## SrGeTeO6 (P312)
PBE results
formation energy: -1.82 eV per atom

## WMoSi$_{4}$ (No. 67)
SCAN results
remark: doubtful: it includes the strain energy of another functional's geometry
formation energy: -0.37 eV per atom

## YScN2 (P3m1)
PW91 results
remark: doubtful: it includes the strain energy of another functional's geometry
formation energy: -2.06 eV per atom

## ZrTiSe$_{4}$ (No. 164)
LDA results
remark: doubtful: it includes the strain energy of another functional's geometry
formation energy: -1.23 eV per atom